Computed values

When solid C10H24Cl2GeN6 (SMILES CN(C)C(=[N][Ge]([Cl])([Cl])[N]=C(N(C)C)N(C)C)N(C)C) (molecular crystal, space group P21/c, 4 formula units per primitive cell) is calculated with rev-vdW-DF2 (remark: this method missed its lab check on differences between like compounds; this functional's sublimation energies depend on the pseudopotentials), the sublimation enthalpy at 298 K is 137.7 kJ/mol.
We ran r2SCAN+rVV10//rev-vdW-DF2 on the sublimation Li2(hmds)2(C4H10O)2(s) → Li2(hmds)2(C4H10O)2(g) (C4H10O has SMILES CCOCC) (molecular crystal, space group P-4n2, 2 formula units per primitive cell) (remark: the same calculation in rev-vdW-DF2 missed its lab check on differences between like compounds) and found that its sublimation enthalpy at 298 K is 150.0 kJ/mol.
We ran r2SCAN-D4//rev-vdW-DF2 on solid Mn(C14H23)2 (C14H23 has SMILES CC(C)c1cc(C(C)C)c(C(C)C)[cH-]1) (molecular crystal, space group P-1, 1 formula unit per primitive cell) (remark: the same calculation in rev-vdW-DF2 missed its lab check on differences between like compounds) and found that its sublimation enthalpy at 298 K is 123.9 kJ/mol.
When solid Fe(C5H4Me)2 (molecular crystal, space group P21/c, 4 formula units per primitive cell) is calculated with r2SCAN+rVV10//rev-vdW-DF2 (remark: the same calculation in rev-vdW-DF2 missed its lab check on differences between like compounds), the sublimation enthalpy at 298 K is 91.7 kJ/mol.